Calculated properties

With DFT-r2SCAN, we obtain for CaSi on Si(110), with segregated As an interface energy of 0.352 J/m². With r²SCAN+rVV10 with HSE06 band edges, we obtain for a film of tetragonal bismuth oxychloride (001) on rhombohedral potassium lutetium sulfide (0001) a valence offset (film less substrate) of -3.19 eV and a conduction offset (film less substrate) of -3.11 eV. With a dielectric-dependent hybrid+SOC, we obtain for the calcium zirconate–strontium titanate heterointerface, pseudomorphic on SrTiO₃(001) a hole barrier from the first layer into the second of -0.719 eV, a calculated first layer's gap of 6.23 eV and a calculated second layer's gap of 3.45 eV. Calculations on P63/mmc Ti(0001) on Fd-3m C(110), fit 2 with r²SCAN+rVV10 yield a shortest distance across of 1.97 Å. Calculations on the cubic calcium fluoride (111)/titanium dioxide (101) [I4₁/amd] interface with r²SCAN+rVV10 yield a work of separation of 0.654 J/m², a shortest distance across of 2.03 Å and an interface dipole of -1.27 eV. With HSE06+SOC, we obtain for GaSb/In0.0625Al0.9375As on In0.553Ga0.447As(110) an electron barrier from the first layer into the second of 0.0805 eV, a hole barrier from the first layer into the second of 1.30 eV, a calculated first layer's gap of 0.402 eV and a calculated second layer's gap of 1.79 eV. Calculations on a film of cubic lead selenide (100) on orthorhombic tetraindium tritelluride (010) with r²SCAN+rVV10 with HSE06 band edges yield a valence offset (film less substrate) of -0.283 eV and a conduction offset (film less substrate) of -0.439 eV. With HSE06+SOC, we obtain for the In₀.₈₁₂₅Ga₀.₁₈₇₅As–In₀.₆₂₅Al₀.₃₇₅As₀.₇₅Sb₀.₂₅ heterointerface, pseudomorphic on In₀.₈₇₅Al₀.₁₂₅As(001) an electron barrier from the first layer into the second of 0.517 eV, a hole barrier from the first layer into the second of -0.0910 eV, a calculated first layer's gap of 0.351 eV and a calculated second layer's gap of 0.777 eV. Calculations on the tetragonal BaNb₄O₆ (001)/cubic calcium oxide (100) interface with r²SCAN+rVV10 yield a shortest distance across of 2.24 Å and an interface dipole of 1.18 eV. With r²SCAN+rVV10, we obtain for the hexagonal copper(I) iodide (101̄0)/monoclinic Bi₂Se₃O₁₀ (100) interface a work of separation of 0.255 J/m², a shortest distance across of 2.16 Å and an interface dipole of 0.0666 eV. Calculations on the cadmium telluride–Zn₀.₃₁₂₅Cd₀.₀₆₂₅Mg₀.₆₂₅Te heterointerface, pseudomorphic on CdTe(001) with HSE06+SOC yield an electron barrier from the first layer into the second of 0.667 eV, a hole barrier from the first layer into the second of 0.329 eV, a calculated first layer's gap of 1.27 eV and a calculated second layer's gap of 2.26 eV. With r²SCAN+rVV10, we obtain for Pnma CaTiO3(001) on F-43m SiGe(110) a work of separation of 1.79 J/m², a shortest distance across of 1.72 Å and an interface dipole of -1.69 eV.